First-principles data

Q: What does G0W0@ωB97X-D3(BJ)//ωB97X-D3(BJ) give for gaseous AlFCl2 (name: dichlorofluoroaluminium) (remark: not checked against measurements)?
A: The IE of occupied level 2, numbered from the top with degenerate levels merged is 12.8 eV, the IE of occupied level 3, numbered from the top with degenerate levels merged is 13.1 eV, the IE of occupied level 4, numbered from the top with degenerate levels merged is 14.0 eV, the IE of occupied level 5, numbered from the top with degenerate levels merged is 15.3 eV, the IE of occupied level 6, numbered from the top with degenerate levels merged is 15.8 eV and the IE of occupied level 7, numbered from the top with degenerate levels merged is 17.4 eV.

Q: What does G0W0@ωB97X-D3(BJ)//ωB97X-D3(BJ) give for gaseous GaH3(NCMe) (name: (acetonitrile)trihydridogallium) (remark: not checked against measurements)?
A: The IE of occupied level 2, numbered from the top with degenerate levels merged is 13.1 eV, the IE of occupied level 3, numbered from the top with degenerate levels merged is 13.9 eV, the IE of occupied level 4, numbered from the top with degenerate levels merged is 16.6 eV, the IE of occupied level 5, numbered from the top with degenerate levels merged is 17.2 eV, the IE of occupied level 6, numbered from the top with degenerate levels merged is 18.6 eV and the IE of occupied level 7, numbered from the top with degenerate levels merged is 24.8 eV.